DFT results

monoclinic As2SSe2 (No. 12) by HSE06+D3(BJ) -> theoretical band gap 1.12 eV; vs measured: As2SSe2 (amorphous): optical gap = 1.94 eV
GaPSiSe (P3m1) by PET-OMat-S+D3(BJ) (machine-learned potential) (remark: without LO-TO splitting) -> highest zone-center phonon 472 cm⁻¹
monoclinic Ge7Si (No. 8), under +6.75% shear between [100] and [010] by GFN1-xTB (tight binding) (remark: without LO-TO splitting) -> highest zone-center phonon 316 cm⁻¹
orthorhombic LaNi4Zn (No. 65) by r²SCAN -> lowest optical phonon at the zone centre (negative if imaginary) 88.26 cm⁻¹
33R-SiC (R3m), +1% biaxial strain in the (11-20) plane, other dimensions held by GGA-PBEsol -> energy relative to the unstrained cell 3.663 meV/atom, mean in-plane stress, positive in tension 5.571 GPa
orthorhombic GaAl2N3 (No. 44), ε_[001] = +1.5%, uniaxial by PBEsol on HSE06 bands + SOC -> electron mobility at 300 K (mean over directions) 550.2 cm²/(V s), electron mobility at 300 K (along the stress) 636.6 cm²/(V s), electron mobility at 300 K (across the stress, on average) 507.0 cm²/(V s), hole mobility at 300 K (mean over directions) 47.37 cm²/(V s), hole mobility at 300 K (along the stress) 28.08 cm²/(V s), hole mobility at 300 K (across the stress, on average) 57.02 cm²/(V s)
tetragonal Ca8Cu3Ag (No. 89) by HSE -> volume 30.5 Å³ per atom
tetragonal CuZn2GaTe4 (No. 121), under biaxial strain of -0.8% in the (100) plane by AM05 -> volume 27.4 Å³ per atom
trigonal Ga2AlN2As (No. 156) by OFR2 -> theoretical band gap 0.00 eV
tetragonal Mg2CdZnTe4 (No. 115) by GGA-PBEsol -> static dielectric constant 9.7
Mg3La (Pm-3m) by GGA-PBEsol (remark: without LO-TO splitting) -> highest zone-center phonon 200 cm⁻¹
orthorhombic Sr3TaN3 (No. 63) by MACE-MPA-0 (machine-learned potential) (remark: without LO-TO splitting) -> highest zone-center phonon 711 cm⁻¹
tetragonal LaZnGa (No. 129) by PET-OMAD-S (machine-learned potential) -> formation energy -0.48 eV per atom
monoclinic indium monoselenide by r2SCAN50 -> theoretical smallest direct gap 4.098 eV; vs measured: InSe (rhombohedral, R3m): smallest direct gap = 1.35 eV
monoclinic SrTiO3 (strontium titanate) (No. 11), ε_[001] = +3%, uniaxial by HLE16 -> mean electronic relative permittivity 3.213, long-wavelength refractive index (mean over directions) 1.792; vs measured: unstrained SrTiO3 (perovskite, Pm-3m): electronic permittivity = 5.2; unstrained SrTiO3 (phase not stated): refractive index = 2.38 (4.2 to 300 K)
hexagonal WMo2Se2Te4 (No. 187), under biaxial strain of -4.5% in the (0001) plane by LDA -> volume 21.6 Å³ per atom